With HSE06 on r2SCAN geometries, we obtain for an In atom (bonded to 6 O; 3.93 Å from the defect) at interstitial H (charge +1; as a hydroxyl; nearest metals Ga at 2.3 Å, Ga at 2.4 Å, In at 2.6 Å, Ga at 3.0 Å and Ga at 3.0 Å) in amorphous InGaZnO4 generated with a cooling rate of 3 K/ps (remark: such values missed their lab check, which had only other elements; a learned potential made the glass) a quadrupole coupling C_Q of ¹¹⁵In of -267 MHz.